First-principles data

Within DFT (LDA), fcc Ag is found to have an intraband plasma frequency ω_p (isotropic average) of 9.206 eV and a directionally averaged resistivity–mean free path product of 8.355 10⁻¹⁶ Ω m². In the lab, it shows a plasma energy of 9.2 eV (Drude plasma energy). the Sn-Pb compound SnPb (space group P4/mmm, tetragonal) (superlattice with a 1 + 1 repeat) was studied in DFT (LDA), where its intraband plasma frequency ω_p (isotropic average) equals 8.850 eV, its unscreened plasma energy in the basal plane equals 9.065 eV, its intraband plasma frequency ω_p (E ∥ c) equals 8.404 eV, its directionally averaged resistivity–mean free path product equals 8.342 10⁻¹⁶ Ω m², its ρ_0λ within the basal plane equals 8.029 10⁻¹⁶ Ω m² and its ρ_0λ along c equals 9.047 10⁻¹⁶ Ω m². Pt (space group Fm-3m) was studied in DFT-PBE, where its intraband plasma frequency ω_p (isotropic average) equals 8.478 eV and its directionally averaged resistivity–mean free path product equals 3.605 10⁻¹⁶ Ω m². Measurements on Pt (Fm-3m) find a plasma energy of 6.6 eV (300 K, infrared Drude fit). PtAu (space group P4/mmm) (1 + 1 superlattice) was studied in DFT-r2SCAN, where its intraband plasma frequency ω_p (isotropic average) equals 7.037 eV, its unscreened plasma energy in the basal plane equals 7.256 eV, its intraband plasma frequency ω_p (E ∥ c) equals 6.577 eV, its directionally averaged resistivity–mean free path product equals 7.979 10⁻¹⁶ Ω m², its ρ_0λ within the basal plane equals 7.261 10⁻¹⁶ Ω m² and its ρ_0λ along c equals 9.946 10⁻¹⁶ Ω m². CuPt (space group P4/mmm) (1 + 1 superlattice) was studied in AM05, where its intraband plasma frequency ω_p (isotropic average) equals 6.494 eV, its unscreened plasma energy in the basal plane equals 6.786 eV, its intraband plasma frequency ω_p (E ∥ c) equals 5.867 eV, its directionally averaged resistivity–mean free path product equals 6.787 10⁻¹⁶ Ω m², its ρ_0λ within the basal plane equals 6.020 10⁻¹⁶ Ω m² and its ρ_0λ along c equals 9.105 10⁻¹⁶ Ω m². Within DFT-PBEsol, face-centered cubic Sn is found to have an intraband plasma frequency ω_p (isotropic average) of 11.20 eV and a directionally averaged resistivity–mean free path product of 6.295 10⁻¹⁶ Ω m².